Simulation summary

ferroelectric orthorhombic hafnium oxide, titanium–oxygen complex (Ti_Hf–O_i), charge +1, spin 1/2, about C1 symmetry, nucleus: O with 1 Ti at 2.04 Å and 2 Hf at 2.04 to 2.17 Å, 2.43 Å from the atom with the most spin by HSE (remark: this charge is never the stable one; the electron may be partly the host's own) → isotropic ¹⁷O hyperfine coupling a -2.73 MHz, axial ¹⁷O hyperfine coupling b (A∥ = a + 2b) -4.91 MHz, net spin on the atom (in its Voronoi cell) 0.026 electrons, net s spin on the atom (in its PAW sphere) 0.001 electrons, net p spin on the atom (in its PAW sphere) 0.023 electrons
polar orthorhombic (Pca21) HfO2 with Y on 12.5% of the cation sites and compensating vacancies on 3.12% of the O sites, (001) film at +2% biaxial strain, one quasi-random Hf28Y4O62 cell, single domain, axis 1 the long one and 3 along the polarization as counted from fluorite by GGA-PBEsol (remark: not checked against measurements) → piezoelectric constant d33,f of a clamped film (along its normal) -6.02 pm/V
Mo (Im-3m), B-N pair (interstitial B and interstitial N), 108-site supercell, 2.86 Å apart, sharing 2 host neighbours, B beside 6 Mo, N beside 6 Mo by PBEsol on rescaled r2SCAN geometries (remark: not checked against measurements; the interaction reaches far, so further shells and periodic images may matter) → binding energy (positive if they attract) 0.398 eV
bare rutile-phase SnO2 (110) substrate, F atom (bonded to Sn of the surface) of reacted MoF6 (split into F5Mo (on O and Sn) and F (on Sn)), coverage 0.78 per nm² by HSE06 ΔSCF on r2SCAN+rVV10 geometries (remark: its lab check passed, but had no case like this; other products may be lower) → core-level F 1s binding energy (from the vacuum level of the adsorbate-free surface, calibrated to one measured line) 689.73 eV
α-AlF3(01-12) at its sixfold-coordinated site, reaction Al* + 3 F* + 2 SiI4(g) → Al vacancy + AlFI2(g) + 2 SiFI3(g) at a top Al atom (originally bonded to 6 F), 1.92 nm² cell by ωB97M-V//r2SCAN+rVV10 (remark: r2SCAN+rVV10 missed its lab check on which materials etch) → overall reaction energy per atom removed 5.02 eV
amorphous Ga-Zn-O with Ga:Zn = 2:1, O atom (bonded to 2 Ga and 1 Zn; 3.93 Å from the defect) at interstitial H (charge +1; as a hydroxyl; nearest metals Ga at 2.2 Å, Ga at 2.4 Å, Ga at 2.6 Å, Ga at 3.1 Å and Zn at 3.3 Å) by r²SCAN (remark: such values missed their lab check; a learned potential made the glass) → quadrupole coupling C_Q of ¹⁷O 5.31 MHz, field-gradient asymmetry η 0.71
individual Sb atom on the (100) surface of Pt by GGA-PBEsol (remark: the same calculation in r2SCAN+rVV10 missed its lab check on barriers) → hopping diffusion barrier in the easiest direction 1.219 eV
the gas-phase ligand exchange SiHCl3 + SiH4 → SiH2Cl2 + SiH3Cl by transition-state theory with Eckart tunneling on PBE0-D3(BJ)//ωB97X-D3(BJ) (remark: not checked against measurements) → log10 of the rate constant in cm³ molecule⁻¹ s⁻¹ (100 °C, high-pressure limit) -37.5, log10 of the rate constant in cm³ molecule⁻¹ s⁻¹ (200 °C, high-pressure limit) -32.2, log10 of the rate constant in cm³ molecule⁻¹ s⁻¹ (300 °C, high-pressure limit) -28.8, log10 of the rate constant in cm³ molecule⁻¹ s⁻¹ (400 °C, high-pressure limit) -26.3
anatase (titanium dioxide), titanium-site zinc (Zn_Ti), charge 0, atom: Ti with 6 O at 1.78 to 2.04 Å, 3.2 Å from the defect by PBEsol ΔSCF on r2SCAN geometries (remark: such values missed their lab check, which had only other elements; metastable, as the same atoms form a lower defect) → core-level Ti 2p binding-energy shift (relative to the perfect crystal) -0.33 eV
Si(001) with an overlayer of Si4O5N2, Si atom (bonded to 1 H at 1.47 Å, 2 O at 1.65 to 1.67 Å and 1 N at 1.78 Å; bonded to the added H; 2.5 Å into the amorphous Si4O5N2 from the interface) at an O vacancy with added H (charge -1; 2.1 Å into the amorphous Si4O5N2 from the interface) in a stack by r2SCAN ΔSCF on HSE06 geometries (remark: atoms' shifts narrowly missed their lab check; one small model of the interface; the frozen core made Si's shifts 12% too large in test molecules; includes this model's interface dipole) → core-level Si 2p binding-energy shift (relative to the mean line inside the Si without the defect) 3.15 eV
α-cristobalite SiO2(101) slab terminated by 2.4 Me3SiO and 2.4 OH groups per nm² of surface, C atom (in a molecule with no bond to the surface; bonded to 3 F and C) of intact adsorbed CF3COOH, coverage 0.61 per nm² by HSE06 ΔSCF on r2SCAN+rVV10 geometries (remark: its lab check passed, but had no case like this; one of several forms of this termination; at best metastable, as a reacted form is lower) → core-level C 1s binding energy (from the vacuum level of the adsorbate-free surface, calibrated to one measured line) 298.17 eV
otherwise H-passivated 3C-SiC(001)-2×1, reaction C3H8(g) → CH(CH3)2* + H* (dissociative adsorption) at the two atoms of one dimer (bare Si and bare Si), 1.52 nm² cell by r2SCAN+rVV10 → zero-point correction to the adsorption energy before reaction 0.00 eV, zero-point correction to the reaction energy (from the separated reactants to the product) 0.02 eV
indium phosphide (InP) (F-43m), ordered Be-for-In substitution (1 per 8 In sites), neutral In7BeP8 cell of symmetry F-43m, in shear on (111) along [11-2], other stresses relaxed by HSE06 on r2SCAN geometries (remark: not checked against measurements; earlier instabilities weren't tested) → ideal shear strength (estimated at r2SCAN's peak strain) 5.39 GPa
single Co adatom on β-Si3N4(10-10) with 4.5 NH2 and 4.5 NH per nm², unreacted with the surface by HSE06+D3(BJ)//r2SCAN+rVV10 (remark: the same calculation in r2SCAN+rVV10 missed its lab check; may include a change of the surface itself) → binding energy against the free atom (positive if bound) 1.07 eV
MoSi2 (P6222), C40 structure, in shear on (0001) along [-12-10], other stresses relaxed by r²SCAN (remark: treated as a metal, though r2SCAN gives it a small gap) → strain normal to the plane (at 1.4% shear strain) 0.0 %, strain normal to the plane (at 3.5% shear strain) 0.1 %, strain normal to the plane (at 7% shear strain) 0.3 %, strain normal to the plane (at 10.5% shear strain) 0.6 %, strain normal to the plane (at 14% shear strain) 1.1 %, strain normal to the plane (at 17.5% shear strain) 1.7 %
amorphous In-Zn-O with In:Zn = 1:1, O atom (bonded to 2 In and 2 Zn; 2.83 Å from the defect) at an O vacancy with one H 4.2 Å away (charge +1; as H on metal; the missing O was bonded to 3 In and 1 Zn; the metals nearest to the vacant site are In at 2.0 Å, In at 2.3 Å, In at 2.5 Å, Zn at 2.6 Å and Zn at 2.6 Å) by LAK on r2SCAN geometries (remark: such values missed their lab check; a learned potential made the glass) → quadrupole coupling C_Q of ¹⁷O -2.19 MHz